Simulation summary

P21/c ZrO2 with 3.12% of the cations replaced by Mg, charge-balanced by O vacancies at 1.56% site concentration (polar-phase (001) in-plane lattice, ε∥ = +2%, this phase in its lowest-energy epitaxial orientation, single quasirandom Zr31MgO63 supercell) was studied in r²SCAN+rVV10 (remark: not checked against measurements), where its calculated band gap Eg (counting any defect levels) equals 3.98 eV. Within HSE06 on r²SCAN+rVV10 geometries, layered hexagonal (held flat) AlN with Zn on 6.25% of the cation sites and W on 2.08% of the cation sites (stress-free, one quasi-random Al44Zn3WN48 cell) (remark: this method missed its lab check) is found to have a calculated band gap Eg (counting any defect levels) of 2.08 eV. Within TASK on r²SCAN+rVV10 geometries, bulk monoclinic (P21/c) HfO2 (clamped to the polar phase's lattice in its (001) plane, twofold axis a along the polar phase's long axis) (remark: not checked against measurements) is found to have a calculated band gap Eg of 5.51 eV. rutile TiO2 with 2 Sc for Ti and 1 O vacancy in 8 formula units (lowest arrangement found, (101) film clamped to the lattice of MoO2, space group P1) was studied in HSE06 on r²SCAN+rVV10 geometries (remark: not checked against measurements), where its calculated band gap Eg equals 3.99 eV. a van der Waals heterostructure of monolayer GaS on polar monolayer Ga2S3 (α-In2Se3 structure) (GaS (1×1) on the four-coordinate face of the polar monolayer (1×1), the latter strained to match and polarized toward the interface) was studied in HSE06 on r²SCAN+rVV10 geometries (remark: not checked against measurements), where its calculated band gap Eg equals 2.23 eV. layered hexagonal phase of GaN with a boron cation fraction of 2.08%, constrained to stay flat (fully relaxed Ga47BN48 supercell, one special quasi-random structure) was studied in HSE06 on r²SCAN+rVV10 geometries (remark: this method missed its lab check), where its calculated band gap Eg (counting any defect levels) equals 2.84 eV. Within HSE, polar orthorhombic (space group No. 29) Hf0.5Zr0.5O2 co-substituted with Al (6.25% of cation sites) and Ce (3.12% of cation sites) plus compensating O-site vacancies (1.56% of O sites) (fully relaxed Zr15Hf14Al2CeO63 supercell, one special quasi-random structure) (remark: not checked against measurements) is found to have a calculated band gap Eg (counting any defect levels) of 3.68 eV. tetragonal (P42/nmc) ZrO2:Sc with Sc at a cation-site fraction of 6.25% and compensating V_O at an O-site fraction of 1.56% (polar-phase (111) in-plane lattice, ε∥ = -3%, this phase in its lowest-energy epitaxial orientation, single quasirandom Zr30Sc2O63 supercell) was studied in HSE06 on r²SCAN+rVV10 geometries (remark: not checked against measurements; the tetragonal cell is distorted, and is tetragonal only on average), where its calculated band gap Eg (counting any defect levels) equals 5.41 eV. Within HSE06 on r²SCAN+rVV10 geometries, the RP-type layered perovskite Sr2TiO4 ((001) film clamped to the lattice of SrMoO3, space group Fmm2) (remark: not checked against measurements) is found to have a calculated band gap Eg of 3.46 eV. P42/nmc tetragonal ZrO2 containing 3.12% scandium and 3.12% niobium on the metal sites (fully relaxed Zr30ScNbO64 supercell, one special quasi-random structure) was studied in HSE06 on r²SCAN+rVV10 geometries (remark: not checked against measurements), where its calculated band gap Eg (counting any defect levels) equals 4.96 eV. Within HSE, monoclinic (P21/c) ZrO2 with Se on 1.56% of the anion sites (stress-free, Zr32O63Se cell) (remark: not checked against measurements) is found to have a calculated band gap Eg (counting any defect levels) of 3.87 eV. polar Pca2₁ ZrO2 containing Sr on 3.12% of cation sites together with compensating O-site vacancies on 1.56% of O sites ((111)-oriented film at -1% epitaxial strain, biaxial, one Zr31SrO63 special quasirandom structure, uniform switching through the Pbcm phase, oxygen ions passing through the cation planes) was studied in HSE06 on r²SCAN+rVV10 geometries, where its calculated band gap Eg (at the transition state) equals 4.88 eV. a 3 ML film of MoSe2 with layer sequence (AbA)(BcB)(CaC) (stacking listed bottom to top, anions in uppercase) was studied in HSE06 on r²SCAN+rVV10 geometries (remark: not checked against measurements), where its calculated band gap Eg equals 1.62 eV. layer-ordered wurtzite AlN with Y on 16.7% of cation sites, filling one basal plane after the next adjacent one (Al40Y8N48 cell at zero stress, most favorable ferroelectric switching path found without constraints in 48 formula units) was studied in HSE06 on r²SCAN+rVV10 geometries, where its calculated band gap Eg (at the transition state) equals 4.03 eV. Within r²SCAN+rVV10, polar Pca2₁ Hf0.5Zr0.5O2 containing Ba on 3.12% of cation sites together with compensating O-site vacancies on 1.56% of O sites ((001) epitaxial film, -3% biaxial strain, alloy modeled by one Zr16Hf15BaO63 SQS) (remark: not checked against measurements) is found to have a calculated band gap Eg (counting any defect levels) of 4.36 eV. Within r²SCAN+rVV10, wurtzite Zn0.67Mg0.33O with Na on 4.17% of the cation sites and compensating vacancies on 2.08% of the O sites (fully relaxed Zn30Mg16Na2O47 supercell, one special quasi-random structure) (remark: the same calculation in HSE06 missed its lab check) is found to have a calculated band gap Eg (counting any defect levels) of 1.86 eV. Within HSE, the P21/c monoclinic phase of HfO2 with Ce dopants occupying 6.25% of cation sites (fully relaxed Hf30Ce2O64 supercell, one special quasi-random structure) (remark: not checked against measurements) is found to have a calculated band gap Eg (counting any defect levels) of 4.18 eV. Within r²SCAN+rVV10, tetragonal (P42/nmc) ZrO2:Sb with Sb at a cation-site fraction of 6.25% and compensating V_O at an O-site fraction of 1.56% (fully relaxed Zr30Sb2O63 supercell, one special quasi-random structure) (remark: not checked against measurements) is found to have a calculated band gap Eg (counting any defect levels) of 3.21 eV. Within HSE06 on r²SCAN+rVV10 geometries, polar orthorhombic (space group No. 29) Hf0.5Zr0.5O2 co-substituted with Al (6.25% of cation sites) and Y (6.25% of cation sites) plus compensating O-site vacancies (3.12% of O sites) (fully relaxed, one Hf14Zr14Al2Y2O62 SQS, uniform shift-across (SA) switching path through Pbcm, O passing through the cation planes) is found to have a calculated band gap Eg (at the transition state) of 4.67 eV. the tetragonal P42/nmc phase of ZrO2 with La (3.12% of cation sites) and Gd (3.12% of cation sites), charge-balanced by vacancies on 1.56% of the O sublattice (fully relaxed Zr30LaGdO63 supercell, one special quasi-random structure) was studied in HSE (remark: not checked against measurements; 4f levels left out), where its calculated band gap Eg (counting any defect levels) equals 5.67 eV. tetragonal P42/nmc ZrO2 with Ce substituting 6.25% of the cations (polar-phase (001) in-plane lattice, ε∥ = +2%, this phase in its lowest-energy epitaxial orientation, single quasirandom Zr30Ce2O64 supercell) was studied in GGA-PBEsol (remark: not checked against measurements; the tetragonal cell is distorted, and is tetragonal only on average), where its calculated band gap Eg (counting any defect levels) equals 2.31 eV. zinc blende AlN co-doped with 16.7% Mg and 16.7% Si on the cation sites (fully relaxed Al32Mg8Si8N48 supercell, one special quasi-random structure) was studied in r²SCAN (remark: the same calculation in HSE06 missed its lab check), where its calculated band gap Eg (counting any defect levels) equals 3.19 eV. antipolar orthorhombic (Pbca) HfO2 with Y on 12.5% of the cation sites and F on 6.25% of the anion sites (stress-free, one quasi-random Hf28Y4O60F4 cell) was studied in r²SCAN (remark: not checked against measurements), where its calculated band gap Eg (counting any defect levels) equals 4.85 eV. polar orthorhombic (Pca21) Hf0.5Zr0.5O2 with Ce on 6.25% of the cation sites ((111) epitaxial film, 0% biaxial strain, alloy modeled by one Hf15Zr15Ce2O64 SQS) was studied in r²SCAN+rVV10 (remark: not checked against measurements), where its calculated band gap Eg (counting any defect levels) equals 2.37 eV. Within HSE06 on r²SCAN+rVV10 geometries, antipolar Pbca-Hf0.5Zr0.5O2 with 6.25% of the host cations replaced by scandium and 1.56% of the oxygen sites left vacant to compensate (polar-phase (111) in-plane lattice, ε∥ = +2%, this phase in its lowest-energy epitaxial orientation, single quasirandom Hf15Zr15Sc2O63 supercell) (remark: not checked against measurements) is found to have a calculated band gap Eg (counting any defect levels) of 5.21 eV. Within DFT-LDA, polar Pca2₁ Hf0.5Zr0.5O2 containing La on 6.25% of cation sites together with compensating O-site vacancies on 1.56% of O sites ((111) epitaxial film, +3% biaxial strain, alloy modeled by one Hf15Zr15La2O63 SQS) (remark: not checked against measurements) is found to have a calculated band gap Eg (counting any defect levels) of 3.50 eV. Within HSE, wurtzite AlN with Sc on 45.8% of the cation sites (stress-free, one quasi-random Al26Sc22N48 cell) (remark: this method missed its lab check) is found to have a calculated band gap Eg (counting any defect levels) of 4.16 eV. the 180° domain wall parallel to (21-30) in ZnO (wurtzite, P6_3mc) (IDB*-type boundary kinked every 2½ cells, advancing by displacement of its kinks, biaxially strained by -2% in the plane normal to the polar axis) was studied in r²SCAN+rVV10 (remark: not checked against measurements; small changes of the gap are unreliable), where its calculated band gap Eg (of a single domain, on the supercell's k-mesh) equals 1.19 eV, its calculated band gap Eg (with the walls, on the supercell's k-mesh) equals 1.18 eV, its valence band edge relative to the single-domain value equals 0.04 eV and its conduction band minimum relative to that of a single domain equals 0.04 eV. a 180° wall with an (010) wall plane in the polar o-phase (Pca2_1) of ZrO2 (with the tetragonal pattern reversed and the polar layers in register, which is locally Pbca, strained across the polar axis by +1.5% along a and 0% along b) was studied in r²SCAN+rVV10 (remark: not checked against measurements), where its calculated band gap Eg (of a single domain, on the supercell's k-mesh) equals 4.38 eV, its calculated band gap Eg (with the walls, on the supercell's k-mesh) equals 4.33 eV, its valence band edge relative to the single-domain value equals -0.01 eV and its conduction band minimum relative to that of a single domain equals -0.06 eV. Within HSE06 on r²SCAN+rVV10 geometries, polar orthorhombic (space group No. 29) HfO2 co-substituted with Y (12.5% of cation sites) and Si (6.25% of cation sites) plus compensating O-site vacancies (3.12% of O sites) (fully relaxed, one Hf26Y4Si2O62 SQS, uniform shift-across (SA) switching path through Pbcm, O passing through the cation planes) (remark: the polar phase is strongly distorted) is found to have a calculated band gap Eg (at the transition state) of 5.17 eV. polar Pca2₁ Hf0.5Zr0.5O2 containing La on 18.8% of cation sites together with compensating O-site vacancies on 4.69% of O sites (fully relaxed Hf13Zr13La6O61 supercell, one special quasi-random structure) was studied in HSE06 on r²SCAN+rVV10 geometries (remark: not checked against measurements; the polar phase is strongly distorted), where its calculated band gap Eg (counting any defect levels) equals 5.19 eV. TiO2 (anatase, 8 f.u.) with Ti partially replaced by 1 Zn and 2 Ta (most stable ordering identified (Cm), optimized at zero stress) was studied in HSE06 on r²SCAN+rVV10 geometries (remark: not checked against measurements), where its calculated band gap Eg equals 3.64 eV.